Simulation summary

Eu3B2O6 (C2/c) was studied in DFT (r2SCAN), where its rms displacement of O along the a axis at 298 K equals 0.109 angstrom, its rms vibrational amplitude of O in the b direction at 298 K equals 0.084 angstrom and its O c-axis RMS displacement at 298 K equals 0.113 angstrom.

β-BiCsS2 (P2_1/c) (300 K) was studied in r2SCAN+rVV10, where its 3rd-order/2nd-order force ratio in percent for thermal displacements with classical statistics equals 22, its percent of heat-carrying phonon scattering due to four-phonon processes equals 17 and its coherence contribution to lattice thermal conductivity in percent equals 33.

Within r2SCAN+U, BaCo3P4O14 (P2_1/c) (600 K) is found to have a 50% thermal conductivity accumulation frequency of 55 cm-1 and a 90% thermal conductivity accumulation frequency of 221 cm-1.

Ni4CaAs3 (P4/mmm) was studied in DFT (r2SCAN), where its superconducting gap Δ equals 0.23 meV, its relative spread of the superconducting gap equals 60 %, its London penetration depth λL equals 55 nm, its coherence length ξ equals 240 nm, its electronic heat capacity coefficient renormalised by electron-phonon coupling equals 21 mJ/(K² mol of formula units) and its spin-summed density of states at the Fermi energy equals 0.71 per eV per atom.

sodalite-type Al6Sr4O12Se was studied in DFT (r2SCAN), where its static dielectric constant equals 9.1.

Ba5As2OS (Cmc2_1) was studied in r2SCAN + SOC (remark: The undoped crystal's own electrons and holes change the coefficient by 10 μV/K or more up to 10¹⁸ per cm³ at 900 K, and the second set's often at heavier doping and lower temperature too. Those values hang on the gap, and on giving electrons and holes the same relaxation time. r2SCAN usually makes a gap too narrow. HSE06 gives these bands a gap of 1.12 eV), where its intrinsic carrier concentration at 600 K equals 1.3e+16 cm^-3 and its intrinsic carrier concentration at 900 K equals 3.9e+17 cm^-3.

Within r2SCAN+rVV10, GeAs4Se7 (P-3m1) is found to have a hull distance of 59 meV/atom, a cohesive energy of the solid of 3.05 eV per atom and a mass density of 5.60 g cm⁻³.

Ba2NiO4 (I4/mmm) (at 300 K) was studied in r2SCAN+U, where its wavenumber below which modes carry 50% of the heat in a polycrystal with 100 nm grains equals 78 cm-1 and its wavenumber below which modes carry 90% of the heat in a polycrystal with 100 nm grains equals 232 cm-1.

Within DFT (r2SCAN), CaB2C6 (Fmm2) (600 K) is found to have a lattice thermal conductivity along the a axis within a single 100 nm grain of 55 W/m·K, a b-axis lattice thermal conductivity of a single 100 nm grain of 3.5 W/m·K and a κL along c in a single 100 nm grain of 48 W/m·K.

Within HSE06 + SOC, holes in KAuF4 (I4/mcm) (remark: The holes are so heavy that they may hop rather than move in bands, which the calculation assumes) is found to have a Seebeck coefficient at 300 K and a carrier concentration of 1e+18 cm⁻³ of 816 μV K⁻¹, a Seebeck coefficient at 300 K and a carrier concentration of 1e+19 cm⁻³ of 617 μV K⁻¹, a Seebeck coefficient at 300 K and a carrier concentration of 1e+20 cm⁻³ of 419 μV K⁻¹ and a Seebeck coefficient at 300 K and a carrier concentration of 1e+21 cm⁻³ of 224 μV K⁻¹.

Within DFT (r2SCAN), iridarsenite (IrAs2) (P2_1/c) (300 K) is found to have a phononic part of the thermal conductivity of 30 W/m·K, a lattice contribution to thermal conductivity in the isotopically pure limit of 30 W/m·K, a lattice thermal conductivity at a grain size of 100 nm of 13 W/m·K, a thermal diffusivity due to phonons of 14 mm²/s, a CV of 2.16 MJ/(m³ K) and a heat-capacity-weighted anharmonic linewidth-to-frequency ratio in percent of 0.22.

Within DFT (r2SCAN), Ru2Ge3 (Pbcn) is found to have an rms displacement of Ru along the a axis at 298 K of 0.055 angstrom, an rms vibrational amplitude of Ru in the b direction at 298 K of 0.056 angstrom, a Ru c-axis RMS displacement at 298 K of 0.053 angstrom, an rms displacement of Ge along the a axis at 298 K of 0.077 angstrom, an rms vibrational amplitude of Ge in the b direction at 298 K of 0.081 angstrom and a Ge c-axis RMS displacement at 298 K of 0.072 angstrom.

Mn3Ba4O10 (Cmce) was studied in r2SCAN+U and HSE06, where its optical permittivity ε_opt equals 4.76, its vibrational part of the static dielectric constant equals 14.5, its refractive index equals 2.18, its double refraction equals 0.122, its normal-incidence reflectivity from ε∞ equals 0.138 and its optical polarizability equals 31.7 Å³ per formula unit.

Within DFT (r2SCAN), Cd5OS4 (I-4m2) (300 K) is found to have a 50% thermal conductivity accumulation frequency of 37 cm-1 and a 90% thermal conductivity accumulation frequency of 88 cm-1.

VNb2Ba3O9 (P-3m1) was studied in r2SCAN+U, where its avg. on-site spring constant k of Ba equals 110 N/m, its avg. on-site spring constant k of Nb equals 452 N/m, its avg. on-site spring constant k of V equals 232 N/m and its avg. on-site spring constant k of O equals 173 N/m.

Within r2SCAN + SOC, electrons in KSnAs (P63mc) (remark: The undoped crystal's own electrons and holes change the coefficient by 10 μV/K or more up to 10¹⁸ per cm³ at 900 K, and the second set's often at heavier doping and lower temperature too. Those values hang on the gap, and on giving electrons and holes the same relaxation time. r2SCAN usually makes a gap too narrow. HSE06 gives these bands a gap of 0.87 eV) is found to have a Seebeck coefficient at 300 K and a carrier concentration of 1e+18 cm⁻³ of -232 μV K⁻¹, a Seebeck coefficient at 300 K and a carrier concentration of 1e+19 cm⁻³ of -110 μV K⁻¹, a Seebeck coefficient at 300 K and a carrier concentration of 1e+20 cm⁻³ of -112 μV K⁻¹ and a Seebeck coefficient at 300 K and a carrier concentration of 1e+21 cm⁻³ of -41 μV K⁻¹.